Calculations on Fe9ReGe8 [P-62m] (far pair) with PBEsol+DMFT yield a long-time d-shell moment in the paramagnet (maximum over sites) of 1.379 Bohr magnetons and a largest instantaneous d-shell magnetic moment of 2.102 Bohr magnetons.